1. MgSc2Al in Fm-3m, on the lattice of MgY2Al: r2SCAN density of states within about 0.2 eV of the Fermi energy 0.763 states/eV per atom, ⟨v_F⟩ 3.291 10⁵ m/s, unscreened plasma energy averaged over polarisation directions 3.223 eV, bulk resistivity × MFP, directional mean 17.80 10⁻¹⁶ Ω m²
2. ordered Sr₀.₅Ca₀.₅AgAuSi₂ in C222: r2SCAN density of states within about 0.2 eV of the Fermi energy 0.264 states/eV per atom
3. Sn₂TiSe₄Te₂ in C2/m: HSE06+D3(BJ) (remark: doubtful: it relaxed to a cell whose proportions differ from the given one's by over 8%) density of states within about 0.2 eV of the Fermi energy 0.251 states/eV per atom
4. In₄GaN₃As₂ in R3m: N12 density of states within about 0.2 eV of the Fermi energy 0.183 states/eV per atom
5. La₂NiZn in Fm3̄m: HISS density of states within about 0.2 eV of the Fermi energy 0.565 states/eV per atom, ⟨v_F⟩ 5.254 10⁵ m/s
6. SrCdSi in I4̄m2: TM density of states within about 0.2 eV of the Fermi energy 0.537 states/eV per atom
7. MoRu₃Cu₂ in P4/mmm: LAK density of states within about 0.2 eV of the Fermi energy 1.341 states/eV per atom
8. Sn₂PbSi in P6̄m2, keeping the Sn₂GeSi lattice: HSE06 density of states within about 0.2 eV of the Fermi energy 0.146 states/eV per atom